{"compound": "Si-substituted GaAlAs₂ (P-4m2, 12.5% of the Al sublattice, dopant concentration 1.4×10²¹ cm⁻³)", "system": "ordered alloy, periodic array of neutral dopants, at the undoped r2SCAN lattice, no spin-orbit coupling", "method": "HSE06 on r2SCAN geometries", "remark": "not checked against measurements", "penetration of the Fermi level into the rigid conduction band of the undoped host filled with as many electrons [eV]": 0.515, "density of states at the Fermi energy for a rigid-band model of the pristine host with equal electron density [per eV per cm³]": 7e+21}
{"compound": "5-layer AbACaCAbABcBCaC MoSe₂", "system": "sites lettered from the bottom, anions in capitals", "method": "r2SCAN+rVV10", "remark": "not checked against measurements", "per-interface interlayer cohesive energy [meV Å⁻²]": 21.73}
{"compound": "fluorine substituting for oxygen in amorphous indium gallium zinc oxide (In:Ga:Zn = 1:1:4)", "system": "at an O site originally bonded to Ga at 1.82 Å, Zn at 1.90 Å, Zn at 1.94 Å", "method": "r2SCAN meta-GGA", "remark": "a learned potential made the glass; not checked against measurements; one site in one model", "Fermi level, counted upwards from the conduction band minimum, at which the ion takes two electrons and parts into a neutral O vacancy and a distant ion (charge +1) [eV]": 0.77}
{"compound": "bulk diffusion of Cl in fcc Ag", "method": "RPBE", "remark": "the same calculation in r2SCAN missed its lab check", "activation energy for diffusion (including any defect formation energy) [eV]": 0.91}